Computed values

| compound | space group | method | calculated largest energy gap near the Fermi level [eV] | calculated energy of the lowest unoccupied state relative to the highest occupied state [eV] | measured |
|---|---|---|---|---|---|
| Ga2Al2B3P7 | Cm | PBE0 | 2.096 | 2.096 | - |
| beta-Ga2Se3 | Cc | DD-RSH-CAM | 2.443 | 2.443 | band gap = 1.98 eV (β, 300 K, electrical) |